At the r²SCAN level, SrMgIr₂Si (space group P4/nmm, tetragonal) shows a ratio of absorption cross-section to particle volume for a small sphere suspended in water at wavelengths of 400 to 700 nm of 16 μm²/μm³ and a ratio of absorption cross-section to particle volume for a small sphere suspended in water at wavelengths of 700 to 1350 nm of 5.0 μm²/μm³.

According to r2SCAN+rVV10, Li₃NpPu₂Te₆ (space group C2/m, monoclinic) has a depth of the other spin channel's band edge below the valence band maximum of 0.74 eV and an opposite-spin CBM relative to the overall CBM of 0.94 eV.

According to r²SCAN, recoil-free γ-ray resonance absorption by iridium-193 in Nb₃RuIr₂ (space group Cmmm, orthorhombic) has an Ir isomer shift δ (vs. Ir metal) of 1.30 mm/s.

At the r2SCAN shifted to the HSE06 gap + spin-orbit coupling level, FrRb₂Au₃ (space group P4/mmm, tetragonal) shows a refractive index in the long-wavelength limit of 2.55, an electronic part of the relative permittivity (ε_el) of 6.48, a refractive index n (λ = 589 nm) of 3.18, a Δn(λ → ∞) of 0.055, a Δn at 589 nm of 0.023 and a photon energy at which the direct absorption coefficient reaches 1 μm⁻¹ of 1.66 eV.

According to HSE, RbCdBrCl₂ (space group P4/mmm, tetragonal) has a calculated direct band gap of 3.42 eV and a calculated band gap with SOC of 2.64 eV.

According to r²SCAN, Th(SO₄)(TeO₃) (space group P2₁/c, monoclinic) has an energy above the ground-state hull of 0.0 meV/atom, a cohesive energy (E_coh) of 5.33 eV atom⁻¹, a density ρ of 5.72 g cm⁻³ and a heat of formation with spin-orbit effects included of -2.223 eV atom⁻¹.

According to r²SCAN, Fe2TiIn (space group P4/mmm) has a 5p-projected electron count per In site in the occupied bands of 2.8 and an occupied In 5p band centre relative to E_F of -3.28 eV.

At the r2SCAN + spin-orbit coupling level, KFeInH₆ (space group P312, trigonal) shows a spin-splitting energy ΔE (VB) of 82 meV and an energy separation of the spin-split conduction bands of 11 meV.

At the r²SCAN level, Ra₂EuBiO₆ (space group C2/m, monoclinic) shows a total magnetic moment per atom of 0.0 μB/atom.

According to r²SCAN, Ca₂LaCo₄Ga₂ (space group C2/m, monoclinic) has a volume scaling exponent of the magnetic moment of 1.27 and a bulk modulus B of 66.6 GPa.

According to r²SCAN, Ba₂Mg₄Zn₃Ga (space group P4̄m2, tetragonal) has a volume scaling exponent of the magnetic moment of -0.85 and a bulk modulus B of 33.7 GPa.

According to r²SCAN, RbBe₂F₅ (space group C2, monoclinic) has a ⟨q_Bader⟩(Rb) of 0.93 e, a ⟨q_Bader⟩(Be) of 1.78 e and a ⟨q_Bader⟩(F) of -0.90 e.

At the r2SCAN+rVV10 level, C₁₂H₁₁Cl₂HgNOS (space group P1̄, triclinic) shows an average volume of chlorine atoms by Bader partitioning of 31.5 Å^3.

According to r2SCAN+rVV10 shifted to the HSE06 gap, Rb₂CaZnAs₂ (space group Ibam, orthorhombic) has a calculated absorption threshold measured from the band-gap energy of 0.34 eV, a photon energy at which the direct absorption coefficient reaches 10 μm⁻¹ of 2.41 eV, a direct-transition absorption coefficient α(589 nm) of 3.8 per μm and an ideal solar cell efficiency for a 0.5 μm thick absorber with direct absorption only of 19.6 %.

According to r²SCAN, Hf2TiAgC (space group P4/mmm) has a mean atomic volume of 17 Å^3/atom.

According to r²SCAN, SrAgAl2 (space group R3m) has a ħω_p (intraband, unscreened) of 4.75 eV, an unscreened plasma energy (minimum over polarisation directions) of 4.00 eV, a lowest plasmon frequency of 10.60 eV, a localized surface plasmon resonance quality factor −ε_1/ε_2 at 633 nm of 0.28, a solar absorptance at zero transmittance of 43 % and a visible transmittance T_vis at a film thickness of 10 nm of 36 %.

According to HSE, KGdCoO₃ (space group Cmcm, orthorhombic) has a calculated direct band gap of 2.40 eV.

At the r²SCAN level, La3Pt4Zn2 (space group C2/m) shows a hyperbolic window width of 0.00 eV and an average interband ε₂ between 800 and 2500 nm of 35.

According to r²SCAN, Ag7Au (space group Fm-3m) has a ħω_p (intraband, unscreened) of 8.70 eV, a localized surface plasmon resonance quality factor −ε_1/ε_2 at 633 nm of 12, a solar absorptance at zero transmittance of 9 %, a visible transmittance T_vis at a film thickness of 10 nm of 61 % and an average interband ε₂ between 800 and 2500 nm of 5.0.

At the r²SCAN level, Y3Ru2Zn9 (space group Immm) shows a bulk elastic modulus of 93 GPa.

According to r²SCAN, ZnMn2Se4 (space group Fd-3m) has an interband ε_2 at 3 eV of 5.2 and an interband ε_2 at 5 eV of 5.3.

At the HSE level, Tl2LaHoS4 (space group P2/m) (remark: 4f levels left out) shows a calculated direct band gap of 2.46 eV, a calculated band gap with SOC of 2.05 eV and a calculated lowest direct bandgap including spin-orbit interaction of 2.46 eV.

At the r2SCAN+rVV10 level, RbPbMgCl6 (space group P-31c) shows an electric field gradient V_zz at Mg of -0.134 ×10²¹ V/m², an asymmetry parameter of the electric field gradient at Mg of 0.00, an absolute value of the nuclear quadrupole coupling constant of magnesium of 0.642 MHz, a highest zero-field quadrupole resonance frequency of the Mg nuclei of 0.193 MHz, an electric field gradient V_zz at Cl of 9.97 ×10²¹ V/m² and an asymmetry parameter of the electric field gradient at Cl of 0.72.

According to r²SCAN, NaLa(SeO₄)₂ (space group P1̄, triclinic) has a 2p-projected electron count per O site in the occupied bands of 4.8 and a centre of gravity of the occupied O 2p states with respect to the top of the valence band of -2.06 eV.